Simulation summary

Crystal & Space group & System & Functional & Result \\
\hline
Fe$_{4}$MnCoPt$_{4}$Ni$_{2}$ & P4mm & superlattice with 2/2 periodicity & DFT-HSE06 & calculated VBM–CBM gap 0.0 eV \\
Nb$_{2}$NiRu & Pmmm & superlattice with 3/3 periodicity & DFT-PBEsol & N(E) within ~0.4 eV of E$_{F}$ 0.998 states/eV per atom \\